Simulation summary

| crystal | symmetry | system | functional | electron-phonon coupling λ | expt. |
|---|---|---|---|---|---|
| Ti4CN3 | R-3m, no. 166 | - | linear response in PBEsol | 0.54 | - |
| Cu2Te2Se | P-1, no. 2 | - | linear response in r2SCAN | 0.40 | - |
| Nb5In | Cmmm, no. 65 | - | linear response in r2SCAN | 0.64 | - |
| Zr3Ni4As4 | Immm, no. 71 | spin-orbit: if heavy | linear response in r2SCAN | 0.34 | - |
| La2Pt | R-3m, no. 166 | - | linear response in r2SCAN | 0.718 | - |
| Sc3ZrN3 | C2/m, no. 12 | spin-orbit: if heavy | linear response in r2SCAN | 0.35 | - |
| LaAl4 | I4/mmm | - | linear response in r2SCAN | 0.53 | - |
| HfAs2 | Pnma, no. 62 | - | linear response in r2SCAN | 0.15 | - |
| Cu3TiSe4 | P-43m | - | linear response in r2SCAN | 0.56 | - |
| Zr3Co3Ga | Cmcm, no. 63 | - | linear response in r2SCAN | 0.48 | - |
| MgTi2N3 | P-3m1 | - | linear response in r2SCAN | 0.80 | - |
| Zr6N2H | Pnnm | - | linear response in r2SCAN | 0.53 | - |
| La3In4Ge | I4/mcm | - | linear response in r2SCAN | 0.72 | - |
| cubic TaC | - | - | linear response in PBEsol | 0.75 | electron–phonon coupling constant 0.62 |
| Pt5Ge | C2/m, no. 12 | - | linear response in PBEsol | 0.32 | - |
| Ti8ON3 | C2/m, no. 12 | - | linear response in r2SCAN | 0.76 | - |